{"compound": "amorphous HfO2 with 6.7 OH per nm²", "system": "reaction HfCl4 → HfCl4* (between the inhibitors) at a full inhibitor layer of pinacolborane (bound by HBpin + H* → BC6H12O2* + H2; 3.3 per nm²), less one molecule per cell,, 1.19 nm² cell, gas at 10 Pa", "method": "transition-state theory on rev-vdW-DF2//r2SCAN+rVV10", "remark": "not checked against measurements; from a constrained structure, not a true saddle; one patch of a glass that a learned potential made; the product can fall back, so it assumes a further step that takes 1 s; the top may be a constrained point on the way into the layer; with estimated vibrations", "log10 of the net rate per site in s⁻¹, ignoring competing reactions (150 °C)": 1.9, "log10 of the net rate per site in s⁻¹, ignoring competing reactions (250 °C)": -0.9, "log10 of the net rate per site in s⁻¹, ignoring competing reactions (350 °C)": -2.9}
{"compound": "α-cristobalite SiO2(101) with 4.9 single silanols per nm²", "system": "reaction Ru(PhEt)(Et-chd) → Ru(PhEt)* + Et-chd (with further changes of bonds; Ru(PhEt)(Et-chd) = (1-ethyl-1,4-cyclohexadiene)(ethylbenzene)ruthenium), 1.63 nm² cell", "method": "r2SCAN+rVV10", "remark": "not checked against measurements; other bonds change too", "reaction energy (from the separated reactants to the adsorbed products) [eV]": 0.36, "reaction energy (from the separated reactants to the separated products) [eV]": 0.69, "desorption energy of the gaseous product [eV]": 0.32}
{"compound": "pristine W(110)", "system": "reaction HfCp2Cl2 → Hf(C5H5)2Cl* + Cl* (HfCp2Cl2 = dichlorobis(cyclopentadienyl)hafnium) at a full inhibitor layer of aniline (bound by aniline → C6H6N* + ½ H2; 2.7 per nm²), surface cell area 1.48 nm²", "method": "optB88-vdW//r2SCAN+rVV10", "remark": "not checked against measurements", "reaction energy (from the separated reactants to the adsorbed products) [eV]": -0.95}
{"compound": "clean (100) surface of TiN", "system": "reaction C4H7O* + H2O → butanal + OH* at a full inhibitor layer of butanal (bound by butanal → C4H7O* + ½ H2; 5.6 per nm²), surface cell area 1.78 nm²", "method": "rev-vdW-DF2//r2SCAN+rVV10", "remark": "r2SCAN+rVV10 missed its lab check on layers' densities and losses; includes a rearrangement of the surface", "activation barrier (from the adsorbed state) [eV]": 0.69}
{"compound": "pristine Cu(111)", "system": "bis(diethylamino)silane adsorbed on a full inhibitor layer of butanethiol (bound by BuSH → C4H9S* + ½ H2; 6.1 per nm²), less one molecule per cell,, A = 1.48 nm², P = 10 Pa", "method": "transition-state theory on r2SCAN+rVV10", "remark": "not checked against measurements; with estimated vibrations", "log10 of the equilibrium fractional coverage by the intact molecule, ignoring reactions (250 °C)": -9.3}
{"compound": "pristine Ru(0001)", "system": "reaction HfCp2Me2 → Hf(C5H5)Me2* + C5H5* (HfCp2Me2 = bis(cyclopentadienyl)dimethylhafnium) at a full inhibitor layer of bis(dimethylamino)dimethylsilane (bound by SiMe2(NMe2)2 → SiC6H17N2* + ½ H2; 1.9 per nm²), less one molecule per cell,, surface cell area 1.57 nm²", "method": "r2SCAN+rVV10", "remark": "an unconfirmed saddle", "Bader charge of the reacting Ru atom at the transition state [e]": 0.04, "Bader charge of the reacting Hf atom at the transition state [e]": 1.91}
{"compound": "native oxide of molybdenum, modeled as amorphous MoO3 with 4.1 OH per nm²", "system": "reaction O-H* + Hf(NMe2)4 → O-Hf(NMe2)3* + HNMe2 (Hf(NMe2)4 = tetrakis(dimethylamido)hafnium) at a full inhibitor layer of bis(dimethylamino)dimethylsilane (bound by SiMe2(NMe2)2 + H* → SiC4H12N* + C2H7N; 2.0 per nm²), less one molecule per cell,, A = 1.46 nm², P = 10 Pa", "method": "transition-state theory on r2SCAN+rVV10", "remark": "not checked against measurements; its electronic state is in doubt; one patch of a glass that a learned potential made; with estimated vibrations", "Arrhenius activation energy of desorption of the gaseous product (250 °C) [eV]": 1.03, "log10 of the prefactor of desorption of the gaseous product in s⁻¹ (250 °C)": 18.8, "log10 of the rate constant of desorption of the gaseous product in s⁻¹ (250 °C)": 8.9}